[transition-state theory on optB88-vdW//r2SCAN+rVV10] amorphous SiO2 with 4.1 OH per nm², reaction O-[C4H12NSi]* + HfCpCl3 → O-Hf(C5H5)Cl2* + [C4H12NSi]Cl (HfCpCl3 = trichloro(cyclopentadienyl)hafnium) at a full inhibitor layer of bis(dimethylamino)dimethylsilane (bound by SiMe2(NMe2)2 + H* → SiC4H12N* + C2H7N; 2.1 per nm²), less one molecule per cell,, 1.45 nm² cell, gas at 10 Pa (remark: not checked against measurements; one patch of a glass that a learned potential made; the reference layer relaxed to a lower form; the slab has a lower form; with estimated vibrations): log10(net TOF / s⁻¹) at 150 °C, without competing reactions = -11.7, log10(net TOF / s⁻¹) at 250 °C, without competing reactions = -9.7, log10(net TOF / s⁻¹) at 350 °C, without competing reactions = -8.4
[transition-state theory on ωB97M-V//r2SCAN+rVV10] amorphous Si₃N₄ with 4.3×10¹⁴ cm⁻² NH₂ and 4.3×10¹⁴ cm⁻² NH, reaction [C7H5O2]* + HfCl4 → Cl* + [C7H5O2]HfCl3 at a full inhibitor layer of benzoic acid (bound by PhCOOH + NH2* → C7H5O2* + NH3; 4.3 per nm²), 1.16 nm² supercell, gas pressure 10 Pa (remark: not checked against measurements; a higher saddle may lie on the way; its edge-sharing tetrahedra may be unusually reactive; one patch of a glass that a learned potential made; the slab has a lower form; with estimated vibrations): log10(net TOF / s⁻¹) at 150 °C, without competing reactions = -26.3, log10(net TOF / s⁻¹) at 250 °C, without competing reactions = -21.6, log10(net TOF / s⁻¹) at 350 °C, without competing reactions = -18.4
[transition-state theory on r2SCAN+rVV10] clean tungsten (110) surface, reaction MoOF4 → MoOF3* + F*, 1.13 nm² supercell, gas pressure 10 Pa (remark: this method missed its lab check on sticking probabilities; a lower path may exist; other bonds change too; the adsorbed molecule has a nearly broken bond; with estimated vibrations): log10(net TOF / s⁻¹) at 150 °C, without competing reactions = 4.3, log10(net TOF / s⁻¹) at 250 °C, without competing reactions = 4.2, log10(net TOF / s⁻¹) at 350 °C, without competing reactions = 4.2, log10(net TOF / s⁻¹) at 450 °C, without competing reactions = 4.1